First-principles data

With rev-vdW-DF2, we obtain for TiMoSe2S2 (P3m1) (4 + 4 superlattice) a volume of 20 Å³/atom.
With SevenNet-0 (machine-learned potential), we obtain for O6 Te1 W1 (R32, no. 155) (2 + 2 superlattice) a volume of 13 Å³/atom.
With PET-OMAD-S (machine-learned potential), we obtain for AuSn2Sb2 (gold tin antimonide) (Aea2, no. 41) (1 + 1 superlattice) a volume of 25 Å³/atom.
Calculations on Ge1 Ni1 Pd1 Si1 (Pm, no. 6) (1 + 1 superlattice) with GGA-PBEsol yield a volume of 14 Å³/atom.